Simulation summary

Q: What does r2SCAN+rVV10 give for YSe3 (Cmcm)?
A: The ΔH_f is -1.38 eV per atom.

Q: What does r2SCAN+U give for the (001) surface of ZrVO4 (I41/a) (ending in 2 O over ZrV)?
A: The outward displacement of the outermost O atoms relative to the slab centre is 0.02 Å.

Task: estimate the r2SCAN+rVV10 result for a Mg2CdTe3(33-1) slab (Cc) (terminated by Mg2CdTe3 over Mg2CdTe3, from the bulk band edges).
Answer: E_vac − E_VBM 5.95 eV

Q: What does DFT-r2SCAN give for an Y4N2Te2Se(001) slab (C2/m) (terminated by Te over Y, from the bulk band edges)?
A: The electron affinity χ is 4.77 eV.

Task: estimate the r2SCAN+rVV10 with HSE06 band edges result for O on Te's site in wurtzite MgTe (P63mc) (in the growth that favours it most).
Answer: charge-state +1 formation energy (E_F at the VB maximum) 1.98 eV, charge-state 0 formation energy (E_F at the VB maximum) 2.12 eV, charge-state -1 formation energy (E_F at the VB maximum) 5.11 eV and charge-state -2 formation energy (E_F at the VB maximum) 8.69 eV

Q: What does DFT-r2SCAN give for a Ti5NbPt2(001) slab (P-4m2) (terminated by Ti over Ti2Pt and, on the other side, terminated by Ti2Pt over Nb)?
A: The average surface formation energy is 2.36 J/m^2 and the tensile surface stress averaged over both faces and all in-plane directions is 2.7 N/m.

Q: What does DFT-r2SCAN give for a neutral vacancy on the B sublattice (VB) in TaBO4 (I41/amd) (B-rich)?
A: The formation energy is 11.34 eV.

Task: estimate the DFT-HSE06 result for a ZrP2S8(001) slab (P-4n2) (terminated by a half layer of S over P, from the bulk band edges).
Answer: electron affinity χ 4.26 eV